DFT results

crystal	system	method	remark	result
clean Ir(111)	ordered monolayer of the carboxylic acid C13H23F3O2 (R-COOH → RCOO* + ½ H2, R = 12,12,12-trifluorododecyl), 3.93 molecules/nm², 1 per cell	optB88-vdW on rev-vdW-DF2 geometries	not checked against measurements; a thicker slab probably binds a little more strongly	ΔE_rxn per molecule (vs uncoated surface + gas, negative if favourable) -2.23 eV
bare Ag(111)	ordered monolayer of the phosphonic acid C10H6F17O3P (R-PO(OH)2 → RPO3* + H2, R = 1H,1H,2H,2H-perfluorodecyl), 2.78 molecules per nm², 1 per cell	r2SCAN+rVV10 on rev-vdW-DF2 geometries	not checked against measurements	ΔE_rxn per molecule (vs uncoated surface + gas, negative if favourable) -1.05 eV; work function of the surface without the monolayer 4.53 eV
clean W(110)	ordered monolayer of the alcohol C10H5F17O (R-OH → RO* + ½ H2, R = 1H,1H,2H,2H-perfluorodecyl), 2.36 molecules/nm², 1 per cell	BEEF-vdW on rev-vdW-DF2 geometries	not checked against measurements	ΔE_rxn per molecule (vs uncoated surface + gas, negative if favourable) -2.10 eV; work function of the surface without the monolayer 5.05 eV
bare Au(111)	ordered monolayer of the phosphonic acid C11H23O3P (R-PO(OH)2 → RPO3H* + ½ H2, R = undec-10-enyl), 3.43 molecules per nm², 1 per cell	optB88-vdW on rev-vdW-DF2 geometries	not checked against measurements; without the herringbone reconstruction	ΔE_rxn per molecule (vs uncoated surface + gas, negative if favourable) -1.68 eV
clean Al(111)	ordered monolayer of the thiol C11H24OS (R-SH → RS* + ½ H2, R = 11-hydroxyundecyl), 3.63 molecules/nm², 1 per cell	BEEF-vdW on rev-vdW-DF2 geometries	not checked against measurements; a thicker slab binds a little more weakly	ΔE_rxn per molecule (vs uncoated surface + gas, negative if favourable) -1.90 eV
(0001) face of 4H-SiC fully covered with OH, one on each surface Si atom	ordered monolayer of the aminosilane C12H29NSi (O-H* + R-SiMe2(NMe2) → O-SiMe2R* + HNMe2, R = octyl), 2.04 molecules/nm², 1 per cell	optB88-vdW on rev-vdW-DF2 geometries	not checked against measurements; on the hexagonally stacked one of this polytype's two terraces	ΔE_rxn per molecule (vs uncoated surface + gas, negative if favourable) -1.18 eV
bare rutile TiO2(110)	ordered monolayer of the thiol C7H8S (R-SH → RS* + H*, R = benzyl, H* on a surface anion), 5.23 molecules per nm², 2 per cell	BEEF-vdW on rev-vdW-DF2 geometries	not checked against measurements; sensitive to the slab's thickness; not every molecule is bonded to the surface; protons moved, so the layer isn't quite the equation's product	ΔE_rxn per molecule (vs uncoated surface + gas, negative if favourable) -0.50 eV
clean Ta(110)	ordered monolayer of the phosphonic acid C11H25O4P (R-PO(OH)2 → RPO3H* + ½ H2, R = 11-hydroxyundecyl), 3.72 molecules/nm², 2 per cell	BEEF-vdW on rev-vdW-DF2 geometries	not checked against measurements	ΔE_rxn per molecule (vs uncoated surface + gas, negative if favourable) -3.25 eV; work function of the surface without the monolayer 5.00 eV
bare Pt(111)	ordered monolayer of the phosphonic acid C6H2F5O3P (R-PO(OH)2 → RPO3H* + ½ H2, R = pentafluorophenyl), 4.28 molecules per nm², 2 per cell	BEEF-vdW on rev-vdW-DF2 geometries	not checked against measurements	ΔE_rxn per molecule (vs uncoated surface + gas, negative if favourable) -0.51 eV; work function of the surface without the monolayer 5.92 eV
adsorbate-free rutile-type SnO2(110)	ordered monolayer of the thiol C11H24S (R-SH → RS* + H*, R = undecyl, H* on a surface anion), 3.11 molecules/nm², 2 per cell	rev-vdW-DF2	not checked against measurements; sensitive to the slab's thickness	ΔE_rxn per molecule (vs uncoated surface + gas, negative if favourable) -2.63 eV; reaction energy per unit area relative to the uncoated surface and gas-phase molecules (negative = favorable) -8.2 eV/nm²
clean Ru(10-10)	ordered monolayer of the phosphonic acid C8H19O3P (R-PO(OH)2 → RPO3H* + ½ H2, R = octyl), 3.49 molecules/nm², 2 per cell	r2SCAN+rVV10 on rev-vdW-DF2 geometries	not checked against measurements	ΔE_rxn per molecule (vs uncoated surface + gas, negative if favourable) -3.11 eV; work function of the surface without the monolayer 4.83 eV
pristine GaN(10-10)	ordered monolayer of the phosphonic acid C11H23O3P (R-PO(OH)2 → RPO3H* + H*, R = undec-10-enyl, H* on a surface anion), 4.06 molecules/nm², 2 per cell	BEEF-vdW on rev-vdW-DF2 geometries	not checked against measurements; protons moved, so the layer isn't quite the equation's product	ΔE_rxn per molecule (vs uncoated surface + gas, negative if favourable) -4.61 eV
pristine RuAl(110)	ordered monolayer of the amine C18H39N (R-NH2 → RNH2*, R = octadecyl), 3.99 molecules/nm², 1 per cell	BEEF-vdW on rev-vdW-DF2 geometries	not checked against measurements; r2SCAN+rVV10's magnetism here may be an artefact	ΔE_rxn per molecule (vs uncoated surface + gas, negative if favourable) -1.70 eV; work function of the surface without the monolayer 4.91 eV
uncovered β-Mo2N (001) surface	ordered monolayer of the carboxylic acid C7H6O2 (R-COOH → RCOO* + ½ H2, R = phenyl), 3.69 molecules/nm², 2 per cell	rev-vdW-DF2	not checked against measurements; r2SCAN+rVV10's magnetism here may be an artefact; the uncoated surface has a lower, rebuilt form	ΔE_rxn per molecule (vs uncoated surface + gas, negative if favourable) -2.73 eV; reaction energy per unit area relative to the uncoated surface and gas-phase molecules (negative = favorable) -10.1 eV/nm²
clean wurtzite ZnO(10-10)	ordered monolayer of the carboxylic acid C12H22O2 (R-COOH → RCOO* + H*, R = undec-10-enyl, H* on a surface anion), 2.98 molecules/nm², 1 per cell	rev-vdW-DF2	not checked against measurements	ΔE_rxn per molecule (vs uncoated surface + gas, negative if favourable) -3.08 eV; reaction energy per unit area relative to the uncoated surface and gas-phase molecules (negative = favorable) -9.2 eV/nm²
bare tetragonal SrTiO3(001), TiO2-ended	ordered monolayer of the carboxylic acid C5H10O2 (R-COOH → RCOO* + H*, R = butyl, H* on a surface anion), 3.3 molecules/nm², 1 per cell	BEEF-vdW on rev-vdW-DF2 geometries	not checked against measurements	ΔE_rxn per molecule (vs uncoated surface + gas, negative if favourable) -2.13 eV
α-quartz SiO2(0001) with 9.7 geminal silanols per nm²	ordered monolayer of the aminosilane C22H49NSi (O-H* + R-SiMe2(NMe2) → O-SiMe2R* + HNMe2, R = octadecyl), 3.25 molecules per nm², 2 per cell	BEEF-vdW on rev-vdW-DF2 geometries	not checked against measurements	ΔE_rxn per molecule (vs uncoated surface + gas, negative if favourable) -1.03 eV
bare MgO(100)	ordered monolayer of the sulfonic acid C4H10O3S (R-SO3H → RSO3* + H*, R = butyl, H* on a surface anion), 3.25 molecules per nm², 2 per cell	r2SCAN+rVV10 on rev-vdW-DF2 geometries	not checked against measurements	ΔE_rxn per molecule (vs uncoated surface + gas, negative if favourable) -2.56 eV
Si(111), with one OH on each top Si atom	ordered monolayer of the silanetriol C18H40O3Si (O-H* + R-Si(OH)3 → O-Si(OH)2R* + H2O, R = octadecyl), 3.13 molecules/nm², 2 per cell	rev-vdW-DF2	not checked against measurements; the silanes aren't cross-linked	ΔE_rxn per molecule (vs uncoated surface + gas, negative if favourable) -2.44 eV; reaction energy per unit area relative to the uncoated surface and gas-phase molecules (negative = favorable) -7.6 eV/nm²
ZrO2(-111) (monoclinic, clean surface)	ordered monolayer of the phosphonic acid C7H9O3P (R-PO(OH)2 → RPO3H* + H*, R = benzyl, H* on a surface anion), 4.51 molecules/nm², 2 per cell	BEEF-vdW on rev-vdW-DF2 geometries	not checked against measurements; a proton has passed between the heads, so the equation gives their average form	ΔE_rxn per molecule (vs uncoated surface + gas, negative if favourable) -2.08 eV
unpassivated (0001) face of hexagonal La2O3	ordered monolayer of the alcohol C8H18O (R-OH → RO* + H*, R = octyl, H* on a surface anion), 2.99 molecules/nm², 2 per cell	BEEF-vdW on rev-vdW-DF2 geometries	not checked against measurements; includes a rearrangement of the surface	ΔE_rxn per molecule (vs uncoated surface + gas, negative if favourable) -1.32 eV
bare α-Al2O3(1-102)	ordered monolayer of the amine C8H19N (R-NH2 → RNH2*, R = octyl), 2.74 molecules per nm², 2 per cell	BEEF-vdW on rev-vdW-DF2 geometries	not checked against measurements	ΔE_rxn per molecule (vs uncoated surface + gas, negative if favourable) -1.87 eV
bare AlN(10-10)	ordered monolayer of the carboxylic acid C5H10O2 (R-COOH → RCOO* + H*, R = butyl, H* on a surface anion), 2.59 molecules per nm², 2 per cell	BEEF-vdW on rev-vdW-DF2 geometries	not checked against measurements	ΔE_rxn per molecule (vs uncoated surface + gas, negative if favourable) -4.56 eV
bare tetragonal W2N(001), of the β-Mo2N type	ordered monolayer of the phosphonic acid C12H27O3P (R-PO(OH)2 → RPO3H* + ½ H2, R = dodecyl), 3.64 molecules per nm², 2 per cell	r2SCAN+rVV10 on rev-vdW-DF2 geometries	not checked against measurements; the uncoated surface has a lower, rebuilt form	ΔE_rxn per molecule (vs uncoated surface + gas, negative if favourable) -4.74 eV
pristine NiAl(110)	ordered monolayer of the carboxylic acid C13H23F3O2 (R-COOH → RCOO* + ½ H2, R = 12,12,12-trifluorododecyl), 4.33 molecules/nm², 1 per cell	optB88-vdW on rev-vdW-DF2 geometries	not checked against measurements	ΔE_rxn per molecule (vs uncoated surface + gas, negative if favourable) -3.10 eV
clean Cu(100)	ordered monolayer of the carboxylic acid C8H8O2 (R-COOH → RCOO* + ½ H2, R = benzyl), 4.51 molecules/nm², 2 per cell	r2SCAN+rVV10 on rev-vdW-DF2 geometries	not checked against measurements	ΔE_rxn per molecule (vs uncoated surface + gas, negative if favourable) -1.64 eV; work function of the surface without the monolayer 4.65 eV
clean Co(0001)	ordered monolayer of the phosphonic acid C18H39O3P (R-PO(OH)2 → RPO3* + H2, R = octadecyl), 3.81 molecules/nm², 1 per cell	optB88-vdW on rev-vdW-DF2 geometries	not checked against measurements	ΔE_rxn per molecule (vs uncoated surface + gas, negative if favourable) -3.04 eV
bare WC(0001), ending in W	ordered monolayer of the carboxylic acid C13H26O2 (R-COOH → RCOO* + ½ H2, R = dodecyl), 4.55 molecules/nm², 1 per cell	r2SCAN+rVV10 on rev-vdW-DF2 geometries	not checked against measurements; a carboxylate has bent over, and binds through its carbon too	ΔE_rxn per molecule (vs uncoated surface + gas, negative if favourable) -3.01 eV
bare rutile GeO2(110)	ordered monolayer of the phosphonic acid C10H6F17O3P (R-PO(OH)2 → RPO3H* + H*, R = 1H,1H,2H,2H-perfluorodecyl, H* on a surface anion), 2.24 molecules per nm², 2 per cell	BEEF-vdW on rev-vdW-DF2 geometries	not checked against measurements; sensitive to the slab's thickness; protons moved, so the layer isn't quite the equation's product	ΔE_rxn per molecule (vs uncoated surface + gas, negative if favourable) -3.10 eV
clean Ti(0001)	ordered monolayer of the amine C8H19N (R-NH2 → RNH2*, R = octyl), 3.85 molecules/nm², 2 per cell	BEEF-vdW on rev-vdW-DF2 geometries	not checked against measurements; r2SCAN+rVV10's magnetism here may be an artefact; without spin, though the layer may be magnetic	ΔE_rxn per molecule (vs uncoated surface + gas, negative if favourable) -1.36 eV